formula; system; theory; remark; log10 of the prefactor of the reaction from the adsorbed state in s⁻¹ (250 °C); log10 of the rate constant of the reaction from the adsorbed state in s⁻¹ (250 °C)
OH-terminated amorphous SiO₂ (4.1 OH nm⁻²); "reaction [C2H3O2]* + TiCl4 → Cl* + [C2H3O2]TiCl3 at a full inhibitor layer of acetic acid (bound by AcOH + OH* → C2H3O2* + H2O; 3.4 per nm²), less one molecule per cell,, 1.45 nm² cell, gas at 10 Pa"; transition-state theory on r2SCAN+rVV10; "not checked against measurements; an unconfirmed saddle; one patch of a glass that a learned potential made; the slab has a lower form; with estimated vibrations"; 13.1; -1.2
Ru(0001) (clean surface); "reaction Ru(tmm)(CO)3 → Ru(tmm)(CO)2* + CO* (Ru(tmm)(CO)3 = tricarbonyl(trimethylenemethane)ruthenium) at a full inhibitor layer of butanal (bound by butanal → C4H7O* + ½ H2; 3.8 per nm²), 1.57 nm² cell, gas at 10 Pa"; transition-state theory on r2SCAN+rVV10; "not checked against measurements; from a constrained structure, not a true saddle; the inhibitors move aside, over an unknown barrier; the top may be a constrained point on the way into the layer; with estimated vibrations"; 12.5; -7.0
β-phase Si₃N₄(0001) covered by 6.0 OH and 6.0 NH per nm²; reaction N-H* + HfI4 → N-HfI3* + HI, 1.50 nm² cell, gas at 10 Pa; transition-state theory on r2SCAN+rVV10; "this method missed its lab check on sticking probabilities; includes a surface proton's move; other bonds change too; the saddle may be that of another motion; the slab has a lower form; with estimated vibrations"; 13.4; -9.1
W(110) (clean surface); "reaction [S]* + Hf(MeCp)2Me(OMe) → Me* + [S]Hf(MeCp)2(OMe)* (Hf(MeCp)2Me(OMe) = methoxo(methyl)bis(methylcyclopentadienyl)hafnium) at a full inhibitor layer of butanethiol (bound by BuSH → C4H9* + S* + ½ H2; 2.7 per nm²), 1.48 nm² cell, gas at 10 Pa"; transition-state theory on r2SCAN+rVV10; "not checked against measurements; from a constrained structure, not a true saddle; with estimated vibrations"; 10.7; -3.2